* Hf2TaC3 (P-3m1): HSE K_0 282 GPa
* NbNi5 (P-62m): HSE softest optical mode frequency at q = 0 (negative if unstable) 142.2 cm⁻¹
* PrMn₂GeSi (I4mm): SevenNet-0 (machine-learned potential) ΔE_f -0.54 eV atom⁻¹
* Ga2Al2N3Sb (Cmm2): r²SCAN density of states within about 0.2 eV of the Fermi energy 0.280 states/eV per atom
* HfTa₂Nb₂ (C2/m), in the unit cell of TiTa₂Nb₂: HSE density of states within about 0.2 eV of the Fermi energy 1.037 states/eV per atom
* ZrTi₃Si₄ (Cm), -1% uniaxial deformation along [100]: GGA-PBEsol (remark: without LO-TO splitting) top zone-centre optical mode 470 cm⁻¹
* Hf₂CB (I4₁/amd): DFT-LDA average volume per atom 12.7 Å³ per atom
* Rb₅H₄Cl (Immm): SOGGA G_VRH 8.55 GPa, aggregate Young's modulus Y (VRH) 21.02 GPa, polycrystalline Poisson's ratio ν (Hill average) 0.230, aggregate compressional wave velocity V_P 2.987 km s⁻¹, polycrystalline transverse sound velocity 1.770 km s⁻¹
* Ti4Ni3PtGe4 (P-43m): GGA-PBEsol aggregate compressional wave velocity V_P 5.904 km s⁻¹, polycrystalline transverse sound velocity 3.241 km s⁻¹, θ_D^el 433.4 K
* ZnPb₂Sn₂Te₅ (Imm2): GGA-PBEsol softest optical mode frequency at q = 0 (negative if unstable) -84.40 cm⁻¹
* Ga₂AlBN₄ (P4̄2m), under biaxial strain of +0.75% in the (001) plane: PBEsol+D3 average volume per atom 9.8 Å³ per atom
* Ca₂LaNbO₆ (C2/m): r²SCAN average nearest-neighbor distance around Ca (CN = 5) 2.381 Å
* NiIn₂ (P4/mmm): WC (remark: doubtful: it includes the strain energy of another functional's geometry) ΔE_f -0.12 eV atom⁻¹
* Lu₃YO (Pm3̄m), 0.5 GPa: PET-OMat-S (machine-learned potential) softest optical mode frequency at q = 0 (negative if unstable) 100.4 cm⁻¹
* MgTi₂C (R3m): GGA-PBEsol average volume per atom 15.1 Å³ per atom
* Ru₃HgSiGe (I4/mmm): PET-OMat-S (machine-learned potential) ΔE_f -0.11 eV atom⁻¹
* Al₂SbAs (P4/mmm), +2.4% uniaxial deformation along [110]: PET-OMat-S (machine-learned potential) strain energy per atom 4.088 meV per atom, uniaxial stress (+ tensile, − compressive) 2.408 GPa
* AuCuCoSn (P3m1): PET-OMat-S (machine-learned potential) ΔE_f 0.15 eV atom⁻¹
* Sc4AsSe3 (Cmmm), +3% biaxial strain in the (001) plane, other dimensions held: HSE (remark: without LO-TO splitting) top zone-centre optical mode 255 cm⁻¹
* Rh2PtCu3 (Amm2), +4.5% shear strain between [100] and [010]: HSE density of states within about 0.2 eV of the Fermi energy 0.725 states/eV per atom, strain energy per atom 7.848 meV per atom, shear stress 4.200 GPa
* FrRbAg₂Te₂ (P3̄m1): r²SCAN softest optical mode frequency at q = 0 (negative if unstable) 35.34 cm⁻¹
* TiNbAlC (P6₃mc): TPSS density of states within about 0.2 eV of the Fermi energy 0.345 states/eV per atom
* CsMgBeBr₅ (P1): r²SCAN average volume per atom 33.6 Å³ per atom
* LaPtAl₄Ge₂ (R3̄m): optPBE-vdW average volume per atom 20.9 Å³ per atom
* In₄Al₂PSb₅ (P3m1): PET-OMAD-S (machine-learned potential) softest optical mode frequency at q = 0 (negative if unstable) 23.70 cm⁻¹
* Ge4S2Se5Te (P3m1): HISS+SOC calculated band gap 0.00 eV
* Sc4TiN4 (I4/m): MS2 (remark: doubtful: it includes the strain energy of another functional's geometry) ΔE_f -1.78 eV atom⁻¹
* chalcopyrite AgGaSe₂ (I4̄2d): HSE unit-cell parameter a 6.028 Å, c-axis length 11.07 Å, density 5.543 g/cm³, mean nearest-neighbor separation 2.486 Å, shortest Se nearest-neighbour distance 2.426 Å, maximum first-shell bond length around selenium 2.666 Å; vs experiment: a = 5.96 Å, density = 5.84 g/cm³ (chalcopyrite, X-ray)
* BaCaNb₂B₈ (Immm): PET-OMat-S (machine-learned potential) average volume per atom 11.4 Å³ per atom
* YLu3Ni4Sb4 (P-43m): r²SCAN ΔE_f -0.97 eV atom⁻¹
* IrN₂ (P2₁/c), +1.2% uniaxial deformation along [010]: r²SCAN (remark: without LO-TO splitting) top zone-centre optical mode 877 cm⁻¹
* orthorhombic Bi₂SiO₅ (Cmc2₁), [001]–[010] shear strain: +3.6%: GGA-PBEsol strain energy per atom 2.876 meV per atom, shear stress 1.849 GPa